B3LYP-D4/C-PCM run on aqueous cleavage of the Si-O bond of Si(OH)2-O in the ring Si(OH)2O(SiH2O)3 (a cluster model of SiO2) by HF with H3PO4, 1 M pre-complexed etchant, +3 explicit H2O, associative route (remark: this method missed its lab check) finished: Gibbs free energy increase at 25 °C between the two points that define the ωB97M-V barrier = 54.6 kJ mol⁻¹
HSE06 on r2SCAN geometries run on amorphous InGaO_x (In/Ga = 1/2), O atom (bonded to 2 In and 1 Ga; 3.96 Å from the defect) at an O vacancy (charge +2; the missing O was bonded to 2 In and 1 Ga; nearest metals In at 1.6 Å, Ga at 2.6 Å, In at 2.6 Å, Ga at 3.1 Å and Ga at 3.6 Å) (remark: such values missed their lab check; a learned potential made the glass; includes a lasting rearrangement of the glass) finished: NQCC C_Q for ¹⁷O = 4.42 MHz
DFT-r2SCAN run on C_i near the SiO2/4H-SiC(0001) and (000-1) interfaces (structure model 3), interface 2 between 4H-SiC (C face, (000-1)) and amorphous SiO2, 5.0 Å into the SiO2, bonded to 1 O + 1 Si at charge +2, to 1 O + 2 Si at charge -2 (remark: one site in one model; shallow levels aren't counted; includes a wider rearrangement of the stack) finished: charge state stable throughout the bandgap of 4H-SiC = 0.00 e
DFT-r2SCAN run on Ta interface diffusion at the Rh(111) ∥ α-quartz SiO2(0001) CSL interface (O-terminated), coincidence-site match of 13:4 surface cells, θ = 13.9°, SiO2 strain -1.5%, -1.5% (remark: this method missed its lab check; an idealized interface; metastable, as the host can rebuild around the defect) finished: energy barrier for Ta interstitial or interstitialcy migration along [-101] = 2.07 eV, energy barrier for Ta interstitial or interstitialcy migration along [1-21] = 2.07 eV
r2SCAN on r2SCAN+rVV10 geometries run on zb-ZnS(110) with one H2S per outermost Zn, 1/3 dissociated into SH + H, adsorbed product of the step S-H* + WF6 → S-WF5* + HF, surface coverage 0.82 nm⁻² (remark: the surface is metastable, as it has a lower form; the product may have lower forms) finished: vacuum level with the adsorbate relative to that of the adsorbate-free surface = 0.95 eV
DFT-r2SCAN run on In-Ga-Zn oxide (amorphous, 1:3:6 metal atomic ratio), Ga atom (bonded to 4 O; 3.28 Å from the defect) at an O vacancy holding one H (charge +1; as H on metal; the missing O was bonded to 2 Ga and 2 Zn; nearest metals Zn at 1.8 Å, Ga at 1.9 Å, Ga at 2.4 Å, Zn at 2.4 Å and Ga at 3.5 Å) (remark: not checked against measurements; a learned potential made the glass; without the cell's charged background, about 0.2 eV higher per unit of positive charge; with the core hole its sign may differ) finished: initial-state ΔBE(Ga 1s) vs. the Ga mean in the defect-free film = 0.03 eV, defect-induced initial-state shift in the Ga 1s binding energy of the same atom = 0.00 eV
r2SCAN+rVV10 run on pristine Ru(0001), band of the in-plane vibration of H bonded to three Ru (the lower in wavenumber of 2 such; one mode per cell) at the reacting site before the step SiH3* → SiH2* + H* (earlier: SiH4 dissociates at its bond to H), simulation cell of 1.0 nm² (remark: not checked against measurements; other bonds also changed, which the equation doesn't show) finished: IR band intensity per simulation cell (electric field along the surface normal) = 0.0 km/mol
TASK on r2SCAN+rVV10 geometries run on 2H-MoS2 (P63/mmc) with Cl on 1.56% of the S sites (5.8×10²⁰ cm⁻³), bulk layered crystal, periodic array of neutral dopants, at the undoped r2SCAN+rVV10 lattice, site symmetry m, no spin-orbit coupling (remark: not checked against measurements; another form is close in energy, and other methods may prefer it) finished: energy of the conduction valley at K relative to the valley between Γ and K (undoped host) = -0.072 eV, change on doping in the energy of the conduction valley at K relative to the valley between Γ and K = -0.004 eV
HSE06-D3(BJ)//r2SCAN+rVV10 run on (01-12) InF3 surface, reaction In* + 3 F* + 2 CF3COOH(g) → In vacancy + InF(CF3COO)2(g) + 2 HF(g) at a top In atom (originally bonded to 6 F), cell area 1.17 nm² (remark: r2SCAN+rVV10 missed its lab check on which materials etch) finished: net reaction energy per atom removed = 3.95 eV
DFT-r2SCAN run on amorphous In-Ga-Zn oxide (In:Ga:Zn = 1:1:4), Zn atom (bonded to 5 O; 3.86 Å from the defect) at an O vacancy holding one H (charge +1; as H on metal; the missing O was bonded to 2 In and 2 Zn; nearest metals In at 1.9 Å, Zn at 2.0 Å, Zn at 2.2 Å, In at 3.0 Å and Ga at 3.0 Å) (remark: not checked against measurements; a learned potential made the glass; without the cell's charged background, about 0.2 eV higher per unit of positive charge; with the core hole its sign may differ) finished: initial-state ΔBE(Zn 1s) vs. the Zn mean in the defect-free film = -0.22 eV, defect-induced initial-state shift in the Zn 1s binding energy of the same atom = 0.36 eV
rev-vdW-DF2 run on cleavage of H2O2* to 2 OH* on Rh(111) at 1.9 EtCp nm⁻² precoverage, A = 1.57 nm² (remark: not checked against measurements) finished: energy of reaction with all species adsorbed separately = -2.84 eV
r2SCAN+rVV10 run on a 4-atom Fe cluster on Ti(0001), unreacted with the surface (remark: this method missed its lab check; the slab's magnetism may be an artefact; its magnetic state differs between methods) finished: energy of the heaped or upright form relative to the flat-lying form = 1.42 eV